Simulation summary

Sr2Mn(CO3)F5 in P21/c | r2SCAN+U | me* (16° from a*): 16 m_0 | me* at 16° from c: 18 m_0 | conduction-band effective mass along b: 30 m_0
LiCeAgSe3 in P21/m | r2SCAN | me* (5° from [101]): 31 m_0 | conduction-band effective mass along b: 34 m_0
CsAmI3 in Cmcm | r2SCAN+rVV10 | conduction-band effective mass along a: 0.24 m_0 | conduction-band effective mass along b: 0.76 m_0 | me*[001]: 1.8 m_0
C19H17ClO2 in P-1 | r2SCAN+rVV10 | conduction-band effective mass 9° off the ac-plane normal: 3.4 m_0 | electron effective mass along a direction 9° from [100]: 13 m_0 | me* at 5° from c: 22 m_0
Cs2CaCrI6 in C2/m | r2SCAN+U+rVV10 | conduction-band effective mass along b: 1.1 m_0 | conduction-band effective mass along a: 17 m_0
Na2H4Te2O7 in P-1 | r2SCAN | me* (12° from [1−11]): 1.8 m_0 | me* (19° from [1−1−1]): 2.6 m_0 | me* (21° from [110]): 4.0 m_0
Li6SeO6 in R-3 | r2SCAN | me* in the ab plane: 0.81 m_0 | me*[001]: 0.55 m_0
BiCuSe2 in Pnma | r2SCAN+rVV10 | conduction-band effective mass along a: 0.29 m_0 | me*[001]: 0.67 m_0 | conduction-band effective mass along b: 0.68 m_0
MgAl2O4 in Pnma | r2SCAN | conduction-band effective mass along b: 0.37 m_0 | conduction-band effective mass along a: 0.40 m_0 | me*[001]: 0.43 m_0
Ag2WTe4O12 in C2/c | r2SCAN | conduction-band effective mass normal to the (001) plane: 2.4 m_0 | conduction-band effective mass along b: 3.2 m_0 | conduction-band effective mass along a: 6.6 m_0
Li3TbY2S6 in C2/m | r2SCAN | conduction-band effective mass along a: 0.45 m_0 | conduction-band effective mass along b: 0.46 m_0 | conduction-band effective mass normal to the (001) plane: 0.56 m_0
NH4AgWS4 in I-4 | r2SCAN+rVV10 | me* in the ab plane: 1.7 m_0 | me*[001]: 2.5 m_0
AcTeI in Pmmn | r2SCAN+rVV10 | conduction-band effective mass along a: 0.43 m_0 | me*[001]: 0.58 m_0 | conduction-band effective mass along b: 1.5 m_0
Ra2ScO3F in I4mm | r2SCAN | me* in the ab plane: 0.45 m_0 | me*[001]: 0.59 m_0
SrMg2WN4 in Pmn21 | r2SCAN | conduction-band effective mass along a: 0.82 m_0 | me*[001]: 0.92 m_0 | conduction-band effective mass along b: 1.2 m_0
TlCu2TeCl8 in P-1 | r2SCAN+rVV10 | me* (6° from [11−1]): 0.90 m_0 | me* (22° from [1−1−1]): 8.7 m_0 | me* (11° from [101]): 13 m_0